Simulation summary

A silicon-on-selenium substitution (SiSe) in 1T-Se₂Ti (1/18 substitution) was studied in hybrid DFT (HSE06), where its electronic density of states near the Fermi level (within about 0.4 eV) equals 0.202 states/eV per atom. An yttrium-on-platinum substitution (YPt) in half-Heusler GePtTi (1/8 substitution) was studied in DFT (r2SCAN), where its ΔE_sub equals 6.7 eV. Within DFT (PBEsol), a neutral zirconium-site vacancy (VZr) in CuSi₂Zr (#129) (simulation box of 32 atoms) is found to have an electronic density of states near the Fermi level (within about 0.4 eV) of 0.395 states/eV per atom. Within DFT (r2SCAN), a cobalt-on-palladium substitution (CoPd) in Au₃Pd (#194) (1/6 substitution) is found to have a unit-cell edge length a of 5.700 Å, a cell parameter along the c axis of 4.770 Å, an average of the 12 shortest interatomic distances from the doping site of 2.849 Å and a per-atom volume change ΔV/V0 of -0.495 %. Within DFT (r2SCAN), Mn substituting for Cr in CrTaC2 (R-3m) (25% Mn) is found to have an electronic density of states near the Fermi level (within about 0.4 eV) of 0.321 states/eV per atom, an electron spin polarization in an energy window around EF of 14.87 %, a net magnetic moment of the simulation cell (spin only) of 9.205 μ_B and a maximum site-projected spin moment of 2.692 μ_B. AgPdV₂ (#12) was studied in r2SCAN+rVV10, where its mean atomic volume equals 14 Å³/atom. Ag₄Ca₂GeSn₃ (#38) was studied in PET-OMat-S (machine-learned potential), where its polycrystalline transverse sound velocity equals 1.575 km/s and its θD^el equals 182.4 K. Within SevenNet-0 (machine-learned potential), an iron-on-tantalum substitution (FeTa) in rock-salt CTa (1/16 substitution) is found to have a ΔE_sub of 2.6 eV. N substituting for O (site 5 of 5) in Cs2Bi2O5 (P1) (10% N) was studied in DFT (PBEsol) (remark: doubtful), where its net magnetic moment of the simulation cell (spin only) equals 0.109 μ_B and its maximum site-projected spin moment equals 0.042 μ_B. Within DFT (r2SCAN), the (010) surface of Y3Ru2Ge4 (C2/m) (6.4 Å film) is found to have an electronic density of states near the Fermi level (within about 0.2 eV) of 0.650 states/eV per atom. Within DFT (r2SCAN), a germanium-on-aluminum substitution (GeAl) (site 1 of 2) in Al₃Ir (#62) (1/24 substitution) (remark: doubtful) is found to have a ΔE_sub of 1.8 eV. Within DFT-LDA, AsCuOPd (#129) (remark: doubtful: it includes the strain energy of another functional's geometry) is found to have a ΔHf of -0.3 eV atom⁻¹.